First-principles data

hydroxylated m-ZrO2(-111) slab carrying 4.5 bridging OH groups per square nanometre, reaction O-Ti(NMe2)3* + H2O → O-Ti(NMe2)2(OH)* + HNMe2 (co-reactant's ligand exchange; following O-H* + Ti(NMe2)4 → O-Ti(NMe2)3* + HNMe2; the grafted Ti is bonded to two O of the surface), 1.33 nm² cell
functional: RPBE//r2SCAN+rVV10
remark: not checked against measurements
adsorption energy prior to reaction (negative values indicate binding): -0.48 eV
E(separated products) − E(separated reactants): -0.83 eV
reaction energy from separated reactants to separated products at the most favorable site found: -1.47 eV
energy of reaction with all products still adsorbed, relative to the isolated reactants: 0.30 eV

unmodified (-111) face of monoclinic-phase HfO2, ligand transfer O* + COCl2 → O-COCl* + Cl*, which hands Cl to a top Hf atom (originally bonded to 6 O), 1.31 nm² cell
functional: r2SCAN+rVV10
remark: not checked against measurements
pre-reaction adsorption energy, negative for a bound state: -0.93 eV
energy change from the separated reactants to the product: -2.98 eV
best-site reaction energy, ΔEr, with the separated reactants as the zero of energy: -3.17 eV

diamond(111) with one H on each top C atom, etch step (*C)3CH + CF3(g) → (*C)3C• + CHF3(g) (CF3• taking H), 0.88 nm² cell
functional: HSE06-D3(BJ)//r2SCAN+rVV10 with a ωB97M-V cluster correction
remark: not checked against measurements
pre-reaction adsorption energy (negative = favorable): -0.15 eV
E(separated products) − E(separated reactants): -0.26 eV
reaction energy ΔEr (free reactants to adsorbed products, desorption excluded): -0.51 eV
desorption energy of the gas-phase product: 0.25 eV

dimerized silicon (100)-(2×1) with one Si–H bond per dimer atom, reaction Si-H* + InCl3 → Si-InCl2* + HCl (ligand exchange on a hydrogen-ended surface), 1.18 nm² cell
functional: HSE06-D3(BJ)//r2SCAN+rVV10
remark: not checked against measurements
adsorption energy prior to reaction (negative values indicate binding): -0.90 eV

(0001) face of β-Si3N4 bearing 6.0 NH2 and 6.0 NH per 100 Å², reaction N-H* + Al2Me6 → N-Al2Me5* + CH4 (first ligand exchange), 1.50 nm² cell
functional: RPBE//r2SCAN+rVV10
remark: not checked against measurements; a bond of the adsorbed molecule has already changed
adsorption energy prior to reaction (negative values indicate binding): 0.01 eV

bare Ta(110), reaction AlMe2(OiPr) → AlMe(OiPr)* + Me* (dissociative adsorption), 1.23 nm² cell
functional: r2SCAN+rVV10
remark: not checked against measurements
adsorption energy prior to reaction, negative for binding: -2.99 eV
energy change on going from the separated reactants to the product: -3.69 eV
E(product, best site found) − E(separated reactants): -3.84 eV

amorphous SiO2 with 4.1 F per nm², etch step (*O)3SiF + ClF3(g) → (*O)2SiF2 + *OClF2 (ClF3 breaking the Si-O back bond), at the Si that starts bonded to F at 1.56, O at 1.61, O at 1.62 and O at 1.64 Å, whose 1.64 Å bond breaks, 1.45 nm² cell
functional: HSE06-D3(BJ)//r2SCAN+rVV10 with a ωB97M-V cluster correction
remark: not checked against measurements; one patch of a glass that a learned potential made; one site of one small amorphous model; the surface is metastable, as it has a lower form
pre-reaction adsorption energy (negative = favorable): -0.38 eV
E_rxn (product minus isolated reactants): -1.16 eV

clean (110)-oriented GaAs surface, reaction PH2C(CH3)3(g) → PHC(CH3)3* + H* (dissociative adsorption; PHC(CH3)3 goes to the Ga atom and H to the As atom) at two bonded surface atoms (bare Ga and bare As), 1.35 nm² cell
functional: r2SCAN+rVV10
remark: not checked against measurements
adsorption energy prior to reaction, negative for binding: -1.22 eV
energy change on going from the separated reactants to the product: -0.62 eV

clean Ge(111)-2×2 with adatoms, reaction Ga(CH3)3(g) → Ga(CH3)2* + CH3* (dissociative adsorption; Ga(CH3)2 goes to the Ge rest atom and CH3 to the Ge adatom) at an adatom and the nearest rest atom (bare Ge and bare Ge), 1.66 nm² cell
functional: RPBE//r2SCAN+rVV10
remark: not checked against measurements
adsorption energy prior to reaction, negative for binding: 0.08 eV
energy change on going from the separated reactants to the product: -0.49 eV

unmodified (001) face of monoclinic-phase WO3, etch step SF4(g) → F (on 1 W) + SF3 (on 1 O) (SF4 breaking its S-F bond), 1.08 nm² cell
functional: ωB97M-V//r2SCAN+rVV10
remark: not checked against measurements
pre-reaction adsorption energy, negative for a bound state: -0.94 eV
energy change from the separated reactants to the product: -0.21 eV

amorphous form of AlOF, ligand transfer F* + CCl4 → Cl* + CFCl3, which hands Cl to a top Al atom (originally bonded to 4 F and 2 O), 1.39 nm² cell
functional: rev-vdW-DF2//r2SCAN+rVV10
remark: not checked against measurements; one site of one small amorphous model; the starting site has a lower form
pre-reaction adsorption energy, negative for a bound state: -0.44 eV
E_rxn, isolated reactants to isolated products: 0.16 eV
energy of the adsorbed products relative to the separated reactants, before desorption: 0.73 eV

ZnF2(110) facet, ligand transfer F* + AlCl(CH3)2 → CH3* + AlFCl(CH3), which hands CH3 to a top Zn atom (originally bonded to 5 F; already with 1 CH3 in place of as many F), 1.65 nm² cell
functional: rev-vdW-DF2//r2SCAN+rVV10
remark: not checked against measurements
pre-reaction adsorption energy, negative for a bound state: -1.90 eV
energy of the adsorbed products relative to the separated reactants, before desorption: -1.18 eV

LiF(100) facet, ligand transfer F* + SiBr(CH3)3 → Br* + SiF(CH3)3, which hands Br to a top Li atom (originally bonded to 5 F), 1.18 nm² cell
functional: HSE06-D3(BJ)//r2SCAN+rVV10
remark: not checked against measurements
pre-reaction adsorption energy, negative for a bound state: -0.59 eV
energy of the adsorbed products relative to the separated reactants, before desorption: -0.04 eV
net reaction energy including product desorption, relative to the separated reactants, for the lowest-energy surface form found: -0.24 eV

bare wurtzite ZnO(10-10), etch step NF3(g) → F (on 1 Zn) + F (on 2 Zn) + NF (on 1 O), with the surface's Zn-O formed, and Zn-O parted (NF3 breaking its N-F bond), 1.34 nm² cell
functional: r2SCAN+rVV10
remark: not checked against measurements
pre-reaction adsorption energy (negative = favorable): -0.43 eV
E_rxn (product minus isolated reactants): -2.97 eV

HfF4(100) facet, ligand transfer F* + Sn(CH3)4 → CH3* + SnF(CH3)3, which hands CH3 to a top Hf atom (originally bonded to 6 F), 1.52 nm² cell
functional: HSE06-D3(BJ)//r2SCAN+rVV10
remark: not checked against measurements
pre-reaction adsorption energy, negative for a bound state: -0.52 eV
E_rxn, isolated reactants to isolated products: 1.16 eV
energy of the adsorbed products relative to the separated reactants, before desorption: -0.58 eV
desorption energy (E_des) of the gas-phase product: 1.74 eV

hydroxylated α-Al2O3(0001), with 5.1 terminal OH and 5.1 bridging OH per nm², reaction O-H* + Si2Cl6 → O-Si(SiCl3)Cl2* + HCl (first ligand exchange; SiCl3 = trichlorosilyl), 1.37 nm² cell
functional: r2SCAN+rVV10
remark: not checked against measurements
adsorption energy prior to reaction (negative values indicate binding): -0.59 eV
E(separated products) − E(separated reactants): -0.81 eV
reaction energy from separated reactants to separated products at the most favorable site found: -0.90 eV
energy of reaction with all products still adsorbed, relative to the isolated reactants: -1.11 eV
desorption energy E_des of the gaseous product: 0.30 eV